First-principles data

We ran ωB97M-V/SMD//B3LYP-D4 on the aqueous oxidation of the Ge-Si bond of GeH2(OH)-SiH3 (a cluster model of SiGe) by peracetic acid with HF (3 further explicit waters, etchant at 1 mol/L, its parts already together, multistep oxidation) (remark: this method missed its lab check; ωB97M-V's barriers for Ge and SiGe are far above those from measured etch rates) and found that its in vacuo electronic energy contribution to the free energy of activation at 25 °C is 27.6 kJ/mol, its continuum solvation contribution to the Gibbs energy of activation at 25 °C is -1.9 kJ/mol, its vibrational zero-point term in the activation Gibbs energy at T = 25 °C is 4.8 kJ/mol, its thermal enthalpy contribution to the Gibbs free energy of activation at 25 °C is -2.9 kJ/mol and its −TΔS contribution to ΔG‡ at 25 °C is 58.9 kJ/mol. We ran ωB97M-V/SMD//B3LYP-D4 on the wet-etch reaction in which HF in water breaks the Si-Si bond of silicon modeled as a SiH(SiH3)2-SiH3 cluster (6 further explicit waters, etchant at 1 mol/L, direct path with no adduct) (remark: this method missed its lab check) and found that its in vacuo electronic energy contribution to the free energy of activation at 25 °C is 91.6 kJ/mol, its continuum solvation contribution to the Gibbs energy of activation at 25 °C is -25.0 kJ/mol, its vibrational zero-point term in the activation Gibbs energy at T = 25 °C is -1.4 kJ/mol, its thermal enthalpy contribution to the Gibbs free energy of activation at 25 °C is 2.6 kJ/mol and its −TΔS contribution to ΔG‡ at 25 °C is 49.1 kJ/mol. We ran ωB97M-V/SMD//B3LYP-D4 on the NH3-facilitated reaction of water with SiH3-H that breaks the Si–H bond in aqueous solution (3 further explicit waters, etchant at 1 mol/L, associative path) (remark: this method missed its lab check; rough, as its top isn't a saddle) and found that its in vacuo electronic energy contribution to the free energy of activation at 25 °C is 112.4 kJ/mol, its continuum solvation contribution to the Gibbs energy of activation at 25 °C is -55.8 kJ/mol, its vibrational zero-point term in the activation Gibbs energy at T = 25 °C is -2.0 kJ/mol, its thermal enthalpy contribution to the Gibbs free energy of activation at 25 °C is -1.8 kJ/mol and its −TΔS contribution to ΔG‡ at 25 °C is 41.5 kJ/mol. When Si–N bond scission in aqueous Si(CH2SiH3)(OH)2-NHSiH3, a molecular model of SiCN, by H2O with the aid of NH3 (3 further explicit waters, etchant at 1 mol/L, associative path) is calculated with ωB97M-V/SMD//B3LYP-D4 (remark: this method missed its lab check; ωB97M-V's Si-N barriers are far below those from measured etch rates), the in vacuo electronic energy contribution to the free energy of activation at 25 °C is -32.4 kJ/mol, the continuum solvation contribution to the Gibbs energy of activation at 25 °C is 37.2 kJ/mol, the vibrational zero-point term in the activation Gibbs energy at T = 25 °C is 9.1 kJ/mol, the thermal enthalpy contribution to the Gibbs free energy of activation at 25 °C is -5.8 kJ/mol and the −TΔS contribution to ΔG‡ at 25 °C is 68.2 kJ/mol.